1. CaO6Pd2Sr (Amm2, no. 38): PBEsol mean electron mass 1.07 m_e
2. Ca2OS3Sr2 (Imm2, no. 44): PBEsol mean electron mass 0.42 m_e
3. Ga2GeS (I-42d, no. 122): optB88-vdW (remark: doubtful: the gap is so narrow that the bands may be inverted) mean electron mass 0.02 m_e
4. La2LiO6Ta (R-3, no. 148): HSE06 mean electron mass 1.57 m_e
5. Ba4F4Na4SSe3 (I4mm, no. 107): vdW-DF2 mean electron mass 0.33 m_e
6. AlO3Si (P-31m, no. 162): r²SCAN+D4 (remark: doubtful) mean electron mass 2.43 m_e
7. O4PtTi (I4_1md, no. 109): PBEsol mean electron mass 0.95 m_e
8. Ca4MgS2Te3 (Imm2, no. 44): PBEsol mean electron mass 0.44 m_e
9. La7LuSi8O28 (P1): PBEsol (remark: doubtful: two programs disagree under PBEsol) mean electron mass 9.06 m_e
10. Cu2MgS4Ti (I-4, no. 82): HLE17 (remark: doubtful) mean electron mass 1.61 m_e
11. GaN4PZn2 (I-4, no. 82): HSE06 mean electron mass 0.31 m_e
12. AsBiCl2Te2 (Cm, no. 8): rVV10 mean electron mass 0.24 m_e
13. Ge4Hf4NiPdPt2 (Cm, no. 8): LDA (remark: doubtful) mean electron mass 1.07 m_e
14. Br4Cl2PdRb2 (I4/mmm, no. 139): TASK mean electron mass 0.84 m_e
15. Pt2SSe2Te (P21), sheet, 3 layers: HSE06 mean electron mass 0.71 m_e
16. Mg2O6TiZr (R3, no. 146): SG4 (remark: doubtful) mean electron mass 2.31 m_e
17. Br6Mg2Mn (P-31m, no. 162): r²SCAN+rVV10 (remark: doubtful) mean electron mass 2.35 m_e
18. Br2HTl (I4/mcm, no. 140): HISS mean electron mass 0.32 m_e
19. Mo2S2SeTe (C2/m), sheet, 3 layers: LDA mean electron mass 0.59 m_e
20. Al2SnI4Br2 (P1): SOGGA11 (remark: doubtful) mean electron mass 2.56 m_e
21. K2Cu2Si3C (I4mm): v2-sregTM mean electron mass 0.44 m_e
22. PoRa (Fm-3m, no. 225): WC mean electron mass 0.11 m_e
23. HfVSn2O8 (Immm): vdW-DF2 (remark: doubtful) mean electron mass 5.64 m_e
24. AgCl3Na2 (I4/mmm, no. 139): PBEsol mean electron mass 0.37 m_e